Simulation summary

| Crystal | Case | Theory | Remark | Average length of the bonds undergoing the stretching vibration [Å] | Cartesian spring constant between the bonded atoms along the internuclear axis [eV/Å²] | Contribution of the assigned motion to the band [%] |
|---|---|---|---|---|---|---|
| α-cristobalite SiO$_2$(101) with a single-silanol density of 4.9 nm⁻² | band of the Si-O stretch of OH bonded to Si (mixed with the motion of the slab's own bonds; the highest in wavenumber of 3 such; one mode per cell) at the reacting site after the step O-H* + SiPh(OMe)3 → O-SiPh(OMe)2* + MeOH, 1.6 nm² cell | r2SCAN+rVV10 | the product may have lower forms | 1.607 | 29.6 | 67 |